(101) face of alpha-cristobalite SiO2 carrying 4.9 hydroxyls per square nanometre as single silanols, O atom (in C4H11HfO3; bonded to H and Hf; accepting an H bond from O) of the adsorbed product of the step O-Hf(OEt)3* + H2O → O-Hf(OH)(OEt)2* + EtOH (earlier: Hf(OEt)4 monomer binds at O-H and loses OEt as EtOH), coverage 0.61 per nm² / HSE06 ΔSCF on r2SCAN+rVV10 geometries (remark: its lab check passed, but had no case like this; the product may have lower forms) / binding energy Eb of the oxygen 1s level with respect to the vacuum level of the surface without adsorbates (calibrated to one measured line): 537.62 eV / binding energy offset of the oxygen 1s photoemission peak from the substrate's own peak: -0.34 eV
gas-phase reaction SiH4 + HCl → SiH3Cl + H2 / transition-state theory with Eckart tunneling on ωB97M-V//ωB97X-D3(BJ) (remark: this method missed its lab check on rates) / decadic logarithm of the fraction of reactive collisions in the infinite-pressure limit at 100 °C: -24.5 / decadic logarithm of the fraction of reactive collisions in the infinite-pressure limit at 200 °C: -19.9 / decadic logarithm of the fraction of reactive collisions in the infinite-pressure limit at 300 °C: -16.9 / decadic logarithm of the fraction of reactive collisions in the infinite-pressure limit at 400 °C: -14.7
an O vacancy near the interface of amorphous Al2O3 on amorphous InGa3Zn2O8, 3.0 Å into the amorphous Al2O3 from interface 1, at a site bonded to 3 Al / HISS (remark: one site in one model; a metastable level in HSE06; the same calculation in HSE06 missed its lab check) / (+1/0) charge transition level above the VBM of amorphous InGa3Zn2O8: 3.35 eV
ClF3 adsorbed on Si0.5Ge0.5(100), with OH on each dimer's Si and H on its Ge, on alternate sides of the row, coverage 0.82 per nm², intact / r2SCAN+rVV10 (remark: one random arrangement of the alloy; at best metastable, as a reacted form is lower in r2SCAN+rVV10) / net charge of the adsorbed species by Bader partitioning: -0.52 e / VL shift upon adsorption: 1.25 eV
amorphous indium-zinc oxide (1:1 In:Zn), O atom (bonded to 3 In and 1 Zn at 1.98 to 2.38 Å), defect-free, quenched sample 2 / r2SCAN with semicore states (remark: such values missed their lab check; a learned potential made the glass) / ¹⁷O quadrupolar coupling constant C_Q: 2.99 MHz
reaction NH2* + NH* → NH3* + N* on N/Ti-terminated TiN(100) / RPBE//rev-vdW-DF2 / activation energy relative to the separately adsorbed reactants: 1.30 eV
gas-phase dissociative electron attachment e⁻ + GaH3(NHMe2) → GaH2(NHMe2) + H⁻ / r2SCAN-D4//ωB97X-D3(BJ) (remark: not checked against measurements) / thermochemical onset at 0 K: 2.77 eV
aqueous cleavage of the Si-C bond of SiF-CH2 at a corner of the cage Si4(CH2)6, whose other corners bear H (a cluster model of SiC) by F⁻, 3 further explicit waters, etchant at 1 mol/L, associative path / ωB97M-V/C-PCM//B3LYP-D4 (remark: this method missed its lab check) / Gibbs free energy of the reactant complex relative to the separated reactants at 25 °C: 47.5 kJ/mol / Gibbs free energy of the first transition state (Si-F bond formation) relative to the separated reactants at 25 °C: 92.4 kJ/mol / ΔGIM relative to the sum of the isolated reactants (adduct intermediate, T = 25 °C): 87.6 kJ/mol / TS2 free energy relative to the reactants at infinite separation (Si-C breaking, transfer of 2 H, T = 25 °C): 159.1 kJ/mol / Gibbs free energy of the product complex relative to the separated reactants at 25 °C: -34.1 kJ/mol
native oxide of molybdenum, modeled as amorphous MoO3 with 4.1 OH per nm², reaction [C4H9S]* + MoCl5 → Cl* + [C4H9S]MoCl4 at a full inhibitor layer of butanethiol (bound by BuSH + OH* → C4H9S* + H2O; 4.1 per nm²), less one molecule per cell,, 1.46 nm² cell / r2SCAN+rVV10 (remark: one patch of a glass that a learned potential made) / shorter of the two reacting Mo-S distances at the TS: 2.38 angstrom / longer reacting Mo-S distance at the transition state: 3.13 angstrom / shorter of the two reacting Cl-Mo distances at the TS: 2.57 angstrom / longer reacting Cl-Mo distance at the transition state: 2.63 angstrom
surface reaction SiHF_ads → SiH_ads + F_ads on single-crystal Mo(110) / RPBE//rev-vdW-DF2 / forward barrier Ea,fwd, referenced to the adsorbed reactant: 0.99 eV
homogeneous gas-phase silylation step HfI4 + SiH4 → Hf(SiH3)I3 + HI / transition-state theory with Eckart tunneling on CCSD(T)//ωB97X-D3(BJ) (remark: not checked against measurements; its basis overbinds saddles with such heavy atoms, so the barrier is probably too low) / base-10 logarithm of the limiting high-pressure rate constant k∞ in cm³ molecule⁻¹ s⁻¹ at 100 °C: -40.2 / base-10 logarithm of the limiting high-pressure rate constant k∞ in cm³ molecule⁻¹ s⁻¹ at 200 °C: -34.2 / base-10 logarithm of the limiting high-pressure rate constant k∞ in cm³ molecule⁻¹ s⁻¹ at 300 °C: -30.2 / base-10 logarithm of the limiting high-pressure rate constant k∞ in cm³ molecule⁻¹ s⁻¹ at 400 °C: -27.4
amorphous In-Zn oxide (In:Zn = 2:1), H atom (neighbours In at 1.86 Å (which has 4 O), In at 1.92 Å (5 O); nearest O at 2.62 and 2.68 Å; H at 2.18 Å) at an O vacancy holding two H (charge +1; as two H on metals; the missing O was bonded to 2 In and 2 Zn; nearest metals Zn at 2.1 Å, In at 2.3 Å, In at 2.5 Å, In at 3.0 Å and Zn at 3.3 Å) / HSE06 on r2SCAN geometries (remark: a learned potential made the glass; the structure isn't a minimum in HSE06; this form is never the stable one in HSE06) / s-projected atomic spin population (PAW sphere): 0.077 electrons
wurtzite AlN (P63mc), interstitial H, charge +1 / DFT-HSE06 / nearest-neighbor H–N distance: 1.01 angstrom / nearest-neighbor H–Al distance: 1.97 angstrom / interatomic distance r between H and its 2nd–4th closest Al atoms: 2.33 angstrom
diamond cubic Si (Fd-3m), C on Si's site next to interstitial Cr, charge 0, spin 2, about Cs symmetry, nucleus: Si with 4 Si at 2.36 Å, 3.3 Å from the atom with the most spin / DFT-HSE06 / spin-up minus spin-down electron count in the atom's Voronoi cell: 0.017 electrons / s-projected spin magnetization within the atom's PAW sphere: 0.004 electrons / Np↑ − Np↓ in the atom's PAW sphere: 0.002 electrons / d-projected spin magnetization within the atom's PAW sphere: 0.002 electrons
Ru(0001) slab with an ordered (2×2) overlayer of O adatoms in threefold hcp positions (¼ monolayer), Cl atom (bonded to Si, and to Ru of the surface) of intact adsorbed SiMe2Cl2, coverage 0.99 per nm² / RPBE ΔSCF on r2SCAN+rVV10 geometries (remark: not checked against measurements; at best metastable, as a reacted form is lower) / core-level Cl 2p3/2 binding-energy shift (relative to Cl bonded to Si in gaseous SiMe2Cl2, after adding the adsorbate-free surface's work function): -1.03 eV
amorphous indium-gallium oxide (3:1 In:Ga), O atom (bonded to 3 In and 1 Ga; 2.48 Å from the defect) at interstitial H (charge -1; as H on metal; nearest metals In at 1.8 Å, In at 1.9 Å, Ga at 2.8 Å, Ga at 3.2 Å and In at 3.5 Å) / LAK on r2SCAN geometries (remark: such values missed their lab check; a learned potential made the glass; usually not the lowest form at this charge) / ¹⁷O quadrupolar coupling constant C_Q: 2.36 MHz